First-principles data

formula	case	method	XPS chemical shift of Mg 2p3/2 from the substrate component [eV]
MgO(100) (clean surface)	surface Mg atom (bonded to 5 O, and to O of the adsorbate; 0.1 Å above the adsorbate-free surface's top heavy atom) beside intact adsorbed EtOH, 0.71 nm⁻² coverage	PBEsol ΔSCF on r2SCAN+rVV10 geometries	0.55